Pb3Te2I2 (C2/m) / r2SCAN+rVV10 / electron effective mass along [010]: 0.18 mₑ / m$_{n}$* at 12° to the bc-plane normal: 0.30 mₑ / m$_{e}$* at 12° from c: 1.0 mₑ
CsLiUS$_{3}$ (#63) / r2SCAN+rVV10 / centroid of the occupied S 3p PDOS (E$_{VBM}$ = 0): -2.65 eV
C$_{14}$H$_{12}$CoN$_{4}$O$_{2}$ (#15) / r2SCAN+rVV10 / CBM effective mass: 12.00 mₑ
Zr$_{4}$AlSi (#124) / r2SCAN / V$_{zz}$ at the Zr nucleus: 7.69 ×10²¹ V/m² / η$_{Q}$(Zr): 0.19 / size of the Zr NMR quadrupolar coupling C$_{Q}$: 32.7 MHz / highest nuclear quadrupole resonance frequency of zirconium: 9.75 MHz / V$_{zz}$ at the Al nucleus: 1.20 ×10²¹ V/m² / η$_{Q}$(Al): 0.00
HfV$_{4}$Mo (#216) / r2SCAN / atomic volume: 15.1 Å³ per atom
Cs2K2HgBi2 (R-3m) / r2SCAN+rVV10 / NN Hg–Bi separation: 2.73 Å / NN K–Bi separation: 3.77 Å / NN Cs–Bi separation: 3.86 Å
BaZn$_{2}$ (#74) / r2SCAN / absorption cross section per unit volume of a small sphere in water from 400 to 700 nm: 17 μm²/μm³ / absorption cross section per unit volume of a small sphere in water from 700 to 1350 nm: 7.0 μm²/μm³
WPt3Zn2 (P4/mmm) / r2SCAN / atomic volume: 14.6 Å³ per atom
Ta$_{5}$W$_{4}$Rh (#123) / r2SCAN / NN Ta–W separation: 2.76 Å / NN Ta–Rh separation: 2.78 Å
MgZnTe$_{2}$ (#33) / r2SCAN+rVV10 / ⟨q$_{Bader}$⟩(Mg): 1.60 e / ⟨q$_{Bader}$⟩(Zn): 0.62 e / ⟨q$_{Bader}$⟩(Te): -1.11 e
Ca$_{6}$SbAs$_{2}$I$_{3}$ (#12) / r2SCAN+rVV10 / mean Bader atomic volume of calcium: 15.2 Å^3 / mean Bader atomic volume of antimony: 51.3 Å^3 / mean Bader atomic volume of arsenic: 43.7 Å^3 / mean Bader atomic volume of iodine: 50.1 Å^3
TiPt$_{8}$Zn$_{2}$ (#12) / r2SCAN / optical reflectivity R at 450 nm: 64 % / optical reflectivity R at 550 nm: 63 % / optical reflectivity R at 633 nm: 63 % / optical reflectivity R at 650 nm: 63 %